{"formula": "gas-phase ligand exchange TaCp(CO)4 + AlH3 → TaH(CO)4 + AlH2Cp", "xc": "ωB97X-D3(BJ)", "reaction entropy change ΔS at 298 K and a pressure of 1 bar [J/(mol K)]": 37.2, "ΔZPE of reaction [kJ/mol]": -2.2}
{"formula": "formation of RuH(CH₂CHCH₂)₂(CH₃O) from Ru(CH₂CHCH₂)₂ and CH₃OH by gas-phase oxidative addition", "xc": "ωB97X-D3(BJ)", "reaction entropy change ΔS at 298 K and a pressure of 1 bar [J/(mol K)]": -172.4, "ΔZPE of reaction [kJ/mol]": 6.1}
{"formula": "gas-phase proton-transfer reaction Ta(CH₃)₃ClI + HI → Ta(CH₃)₃I₂ + HCl", "xc": "ωB97X-D3(BJ)", "reaction entropy change ΔS at 298 K and a pressure of 1 bar [J/(mol K)]": -12.0, "ΔZPE of reaction [kJ/mol]": 2.1}
{"formula": "gas-phase oxidative addition IrCp + CH4 → IrH(CH3)Cp", "xc": "ωB97X-D3(BJ)", "reaction entropy change ΔS at 298 K and a pressure of 1 bar [J/(mol K)]": -153.1, "ΔZPE of reaction [kJ/mol]": 2.6}
{"formula": "vapor-phase protonolysis of Zr(N(CH₃)₂)4 with HI, yielding Zr(N(CH₃)₂)3I + HN(CH₃)₂", "xc": "ωB97X-D3(BJ)", "reaction entropy change ΔS at 298 K and a pressure of 1 bar [J/(mol K)]": 8.2, "ΔZPE of reaction [kJ/mol]": 21.3}
{"formula": "gas-phase insertion Pt(CH3)3Cp + SiHCl → Pt(SiHClCH3)(CH3)2Cp", "xc": "ωB97X-D3(BJ)", "reaction entropy change ΔS at 298 K and a pressure of 1 bar [J/(mol K)]": -188.3, "ΔZPE of reaction [kJ/mol]": 11.6}
{"formula": "exchange reaction WF₆(g) + GeH₄(g) → WHF₅(g) + GeH₃F(g)", "xc": "ωB97X-D3(BJ)", "reaction entropy change ΔS at 298 K and a pressure of 1 bar [J/(mol K)]": 51.5, "ΔZPE of reaction [kJ/mol]": 2.2}
{"formula": "insertion channel of the gas-phase SiHCl + MoO₂Br₂ reaction leading to MoO₂(SiHBrCl)Br", "xc": "ωB97X-D3(BJ)", "remark": "a species has a lower, rearranged form", "reaction entropy change ΔS at 298 K and a pressure of 1 bar [J/(mol K)]": -157.7, "ΔZPE of reaction [kJ/mol]": 9.3}
{"formula": "gas-phase ligand exchange PtH2(MeCp)(CH3) + SiH4 → PtH3(MeCp) + SiH3CH3", "xc": "ωB97X-D3(BJ)", "reaction entropy change ΔS at 298 K and a pressure of 1 bar [J/(mol K)]": 17.1, "ΔZPE of reaction [kJ/mol]": 2.0}
{"formula": "gas-phase proton-transfer reaction Ti(CH₃O)₃F + CH₃OH → Ti(CH₃O)₄ + HF", "xc": "ωB97X-D3(BJ)", "reaction entropy change ΔS at 298 K and a pressure of 1 bar [J/(mol K)]": -14.0, "ΔZPE of reaction [kJ/mol]": -8.0}
{"formula": "gas-phase Zr(N(CH₃)₂)4 + H -> Zr(CH₃NCH₂)(N(CH₃)₂)3 + H₂", "xc": "ωB97X-D3(BJ)", "reaction entropy change ΔS at 298 K and a pressure of 1 bar [J/(mol K)]": 17.7, "ΔZPE of reaction [kJ/mol]": -6.5}
{"formula": "the gas-phase oxidative addition Ni(PF3)3 + CH3CH2I → Ni(C2H5)I(PF3)3", "xc": "ωB97X-D3(BJ)", "remark": "the path may end in a higher isomer of the product", "reaction entropy change ΔS at 298 K and a pressure of 1 bar [J/(mol K)]": -197.6, "ΔZPE of reaction [kJ/mol]": 5.6}
{"formula": "protolysis of cyclopentadienyl(nitrosyl)nickel by HCl in the gas phase, giving NiCl(NO) and cyclopentadiene", "xc": "ωB97X-D3(BJ)", "remark": "spin-contaminated", "reaction entropy change ΔS at 298 K and a pressure of 1 bar [J/(mol K)]": 36.0, "ΔZPE of reaction [kJ/mol]": 7.2}
{"formula": "gas-phase oxidative addition CuCp + SiH2Cl2 → CuH(SiHCl2)Cp", "xc": "ωB97X-D3(BJ)", "remark": "a species has a lower, rearranged form; a species is a high-lying triplet, not what would really form", "reaction entropy change ΔS at 298 K and a pressure of 1 bar [J/(mol K)]": -104.0, "ΔZPE of reaction [kJ/mol]": -10.9}
{"formula": "gas-phase proton-transfer reaction SiBrI₃ + HI → SiI₄ + HBr", "xc": "ωB97X-D3(BJ)", "reaction entropy change ΔS at 298 K and a pressure of 1 bar [J/(mol K)]": -13.4, "ΔZPE of reaction [kJ/mol]": 1.2}
{"formula": "exchange reaction ScBr₃(g) + SiCl(CH₃)₃(g) → ScBr₂Cl(g) + SiBr(CH₃)₃(g)", "xc": "ωB97X-D3(BJ)", "reaction entropy change ΔS at 298 K and a pressure of 1 bar [J/(mol K)]": 10.9, "ΔZPE of reaction [kJ/mol]": -0.1}
{"formula": "the gas-phase protolysis Cu(hfac)(vtms) + CH3OH → Cu(CH3O)(vtms) + Hhfac", "case": "Hhfac: hexafluoroacetylacetone (enol), hfac: hexafluoroacetylacetonate, vtms: vinyltrimethylsilane, SiC5H12", "xc": "ωB97X-D3(BJ)", "reaction entropy change ΔS at 298 K and a pressure of 1 bar [J/(mol K)]": 30.4, "ΔZPE of reaction [kJ/mol]": 0.2}
{"formula": "gas-phase proton-transfer reaction Mo(NH₂)₂F₄ + NH₃ → Mo(NH₂)₃F₃ + HF", "xc": "ωB97X-D3(BJ)", "reaction entropy change ΔS at 298 K and a pressure of 1 bar [J/(mol K)]": -18.1, "ΔZPE of reaction [kJ/mol]": -1.2}
{"formula": "gas-phase proton-transfer reaction SiH₃OCH₃ + H₂ → SiH₄ + CH₃OH", "xc": "ωB97X-D3(BJ)", "reaction entropy change ΔS at 298 K and a pressure of 1 bar [J/(mol K)]": 15.9, "ΔZPE of reaction [kJ/mol]": 14.0}
{"formula": "gas-phase abstraction Ti(CH3)2Cp2 + CH3 → Ti(CH2)(CH3)Cp2 + CH4", "xc": "ωB97X-D3(BJ)", "reaction entropy change ΔS at 298 K and a pressure of 1 bar [J/(mol K)]": -1.2, "ΔZPE of reaction [kJ/mol]": 5.8}
{"formula": "abstraction reaction Nb(CH₃O)₅ + O → Nb(CH₃O)₄(HCHO) + OH in the gas phase", "xc": "ωB97X-D3(BJ)", "reaction entropy change ΔS at 298 K and a pressure of 1 bar [J/(mol K)]": 32.2, "ΔZPE of reaction [kJ/mol]": -16.7}
{"formula": "gas-phase proton-transfer reaction TiH₂I₂ + H₂ → TiH₃I + HI", "xc": "ωB97X-D3(BJ)", "reaction entropy change ΔS at 298 K and a pressure of 1 bar [J/(mol K)]": 22.1, "ΔZPE of reaction [kJ/mol]": -0.1}
{"formula": "the gas-phase abstraction Rh(MeCp)(chd) + OH → Rh(cyclo[C(CH2)CHCHCHCH])(chd) + H2O", "case": "chd: 1,3-cyclohexadiene", "xc": "ωB97X-D3(BJ)", "reaction entropy change ΔS at 298 K and a pressure of 1 bar [J/(mol K)]": 7.3, "ΔZPE of reaction [kJ/mol]": -2.9}
{"formula": "the gas-phase ligand exchange CuCl + Si(CH3)3(N(CH3)2) → Cu(N(CH3)2) + SiCl(CH3)3", "xc": "ωB97X-D3(BJ)", "reaction entropy change ΔS at 298 K and a pressure of 1 bar [J/(mol K)]": 10.1, "ΔZPE of reaction [kJ/mol]": -3.0}
{"formula": "the gas-phase silylation ScCp2Cl + Si2H6 → Sc(SiH3)Cp2 + SiH3Cl", "xc": "ωB97X-D3(BJ)", "reaction entropy change ΔS at 298 K and a pressure of 1 bar [J/(mol K)]": 0.2, "ΔZPE of reaction [kJ/mol]": -1.6}
{"formula": "gas-phase silylation Cu(iPr-amd) + SiH4 → Cu(SiH3) + HiPr-amd", "case": "HiPr-amd: N,N'-diisopropylacetamidine, iPr-amd: N,N'-diisopropylacetamidinate", "xc": "ωB97X-D3(BJ)", "reaction entropy change ΔS at 298 K and a pressure of 1 bar [J/(mol K)]": 31.1}
{"formula": "gas-phase reaction [ZnMeCl]2 → 2 ZnMeCl", "xc": "PBE0-D3(BJ)", "remark": "not checked against measurements", "molar reaction entropy Δ_rS_m at 298 K and 1 bar [J/(mol K)]": 127}
{"formula": "the gas-phase insertion Ga(CH3)3 + GeH2 → Ga(GeH2CH3)(CH3)2", "xc": "ωB97X-D3(BJ)", "reaction entropy change ΔS at 298 K and a pressure of 1 bar [J/(mol K)]": -142.9, "ΔZPE of reaction [kJ/mol]": 16.1}
{"formula": "gas-phase oxygen transfer Ir(Me-amd)(CO)2 + N2O → IrO(Me-amd)(CO)2 + N2", "case": "Me-amd: N,N'-dimethylacetamidinate", "xc": "ωB97X-D3(BJ)", "reaction entropy change ΔS at 298 K and a pressure of 1 bar [J/(mol K)]": -1.0, "ΔZPE of reaction [kJ/mol]": -8.0}
{"formula": "formation of Mo(SiH₃)₂I₄ from MoI₄ and Si₂H₆ by gas-phase oxidative addition", "xc": "ωB97X-D3(BJ)", "remark": "a species has a lower, rearranged form", "reaction entropy change ΔS at 298 K and a pressure of 1 bar [J/(mol K)]": -184.2, "ΔZPE of reaction [kJ/mol]": 13.1}
{"formula": "exchange reaction Pt(CH₂CHCH₂)₂(g) + BH₃(g) → PtH(CH₂CHCH₂)(g) + BH₂CH₂CHCH₂(g)", "xc": "ωB97X-D3(BJ)", "reaction entropy change ΔS at 298 K and a pressure of 1 bar [J/(mol K)]": 57.8, "ΔZPE of reaction [kJ/mol]": 4.1}
{"formula": "gas-phase protolysis Si(CH3)4 + CH3C(O)OH → Si(CH3)3(OC(CH3)(O)) + CH4", "xc": "ωB97X-D3(BJ)", "reaction entropy change ΔS at 298 K and a pressure of 1 bar [J/(mol K)]": -12.4, "ΔZPE of reaction [kJ/mol]": -3.6}